First-principles data

Crystal & Symmetry & System & Functional & Remark & Result \\
\hline
CuIn4GaS8 & F-43m & +2% biaxial strain in the (111) plane & PET-OMAD-S (machine-learned potential) & - & total energy per atom referenced to zero strain 6.932 meV atom⁻¹; mean in-plane stress (negative in compression) 2.614 GPa \\
NbVO5 & Pnma & +1.2% biaxial strain in the (001) plane & DFT (PBEsol) & - & total energy per atom referenced to zero strain 2.111 meV atom⁻¹; mean in-plane stress (negative in compression) 1.868 GPa \\
B4 magnesium oxide & - & -1.5% (11$\bar{2}$0) biaxial strain & DFT (PBEsol) & - & total energy per atom referenced to zero strain 2.332 meV atom⁻¹; mean in-plane stress (negative in compression) -1.856 GPa \\
Al3AsSb2 & P-4m2 & +1.5% uniaxial strain along [001] & PET-OMat-S (machine-learned potential) & - & total energy per atom referenced to zero strain 1.113 meV atom⁻¹; uniaxial stress (tension positive) 0.873 GPa \\
ZrTiN2 & P4/mmm & +2.25% biaxial strain in the (100) plane & MACE-MPA-0 (machine-learned potential) & - & total energy per atom referenced to zero strain 15.16 meV atom⁻¹; mean in-plane stress (negative in compression) 9.604 GPa \\
ordered In$_{0.75}$Ga$_{0.25}$Te$_{0.25}$Se$_{0.75}$ & Pm & -1.5% (001) biaxial strain & PET-MAD-S 1.6+D3(BJ) (machine-learned potential) & - & total energy per atom referenced to zero strain 3.477 meV atom⁻¹; mean in-plane stress (negative in compression) -1.299 GPa \\
orthorhombic perovskite strontium zirconate & Pnma & -3% strain along [010], no Poisson relaxation & rigid-ion Morse (force field) & - & total energy per atom referenced to zero strain 13.45 meV atom⁻¹; uniaxial stress (tension positive) -10.67 GPa \\
Fe6PtNi & P4/mmm & +1.5% uniaxial strain along [110], other dimensions held & EAM (force field) & doubtful: it relaxed to a cell whose proportions differ from the given one's by over 8% & total energy per atom referenced to zero strain 2.026 meV atom⁻¹; uniaxial stress (tension positive) 3.716 GPa \\
BaAlSiH & P3m1 & -1.6% biaxial strain in the (0001) plane & HSE06 hybrid DFT & doubtful: it includes the strain energy of another functional's geometry & total energy per atom referenced to zero strain 8.512 meV atom⁻¹ \\
calcium magnesium silicide (CaMgSi) & Pnma & -1.5% (001) biaxial strain & PET-MAD-S 1.6 (machine-learned potential) & - & total energy per atom referenced to zero strain 3.671 meV atom⁻¹; mean in-plane stress (negative in compression) -1.756 GPa \\
1T-hafnium diselenide & P$\bar{3}$m1 & -1.5% (0001) biaxial strain & r2SCAN+rVV10 & - & total energy per atom referenced to zero strain 5.620 meV atom⁻¹; mean in-plane stress (negative in compression) -2.375 GPa \\
RhCo & P$\bar{6}$m2 & -1.2% (10$\bar{1}$0) biaxial strain & SevenNet-l3i5 (machine-learned potential) & - & total energy per atom referenced to zero strain 3.725 meV atom⁻¹; mean in-plane stress (negative in compression) -4.064 GPa \\